Computed values

At the HSE06 level, Ti$_3$Co$_2$Ga (P4/mmm) (remark: without LO-TO splitting) shows a highest optical phonon frequency at Γ of 320 1/cm.